Calculations on a surface O atom (bonded to 2 Hf; accepting an H bond from O; 0.7 Å below the adsorbate-free surface's top heavy atom) beside reacted HBr (split into Br (on Hf) and H (on O)) on monoclinic HfO₂(001) hydroxylated to 7.6 bridged OH groups/nm² (coverage 0.95 per nm²) with r2SCAN+rVV10 (remark: other products may be lower) yield a smallest bonded O–Hf distance of 1.96 angstrom, an O-Hf bond length (max) of 2.06 angstrom and an acceptor···H separation in the H bond accepted from O–H of 1.70 angstrom.